Computed values

Within DFT (r2SCAN), cubic Mn₂HfAl (space group Fm-3m) is found to have a formation energy from the elements of -0.20 eV/atom.
Within DFT (r2SCAN), hexagonal CaMg₄ZnN₄ (space group P6₃/mmc) is found to have a formation energy from the elements of -0.81 eV/atom.
Within DFT (r2SCAN), triclinic NH₄CuAl₂(NH₃)F₈ (space group P1) is found to have a formation energy from the elements of -2.04 eV/atom.
RhZr2Te6 (space group R-3m) was studied in DFT (r2SCAN), where its formation energy from the elements equals -0.83 eV/atom.
Within DFT (r2SCAN), tetragonal Ti₃GeO₈ (space group P4₁22) is found to have a formation energy from the elements of -2.92 eV/atom.
monoclinic Tb₄Ga₁₃ (space group P2/m) was studied in DFT (r2SCAN), where its formation energy from the elements equals -0.53 eV/atom.
CuGaO2 (space group P-4m2) was studied in DFT (r2SCAN), where its formation energy from the elements equals -1.31 eV/atom.
Within DFT (r2SCAN), LiZr6Zn7 (space group R-3) is found to have a formation energy from the elements of -0.28 eV/atom.
Cs2BaTa2O7 (space group I4/mmm) was studied in r²SCAN+rVV10, where its formation energy from the elements equals -3.02 eV/atom.
Within hybrid DFT (HSE06), ZnO (space group F-43m) is found to have a formation energy from the elements of -1.53 eV/atom. When ZnO (hexagonal, P63mc) is measured, the formation enthalpy is -348 kJ/mol (293 K).
Ca2CuAl2Si3 (space group P3m1) was studied in DFT (PBEsol), where its formation energy from the elements equals -0.33 eV/atom.
trigonal Mg₃Be₄Te₇ (space group P3m1) was studied in DFT (r2SCAN), where its formation energy from the elements equals -0.62 eV/atom.
Within hybrid DFT (HSE06), orthorhombic ZnBeO₂ (space group Pna2₁) is found to have a formation energy from the elements of -2.17 eV/atom.
tetragonal Rb₂In₃Re₅O₂₀ (space group I-4) was studied in DFT (r2SCAN), where its formation energy from the elements equals -1.76 eV/atom.
triclinic SrIn₂Pb₄ (space group P-1) was studied in DFT (r2SCAN), where its formation energy from the elements equals -0.21 eV/atom.
rhombohedral CsHf₂N₃ (space group R3m) was studied in DFT (r2SCAN), where its formation energy from the elements equals -1.45 eV/atom.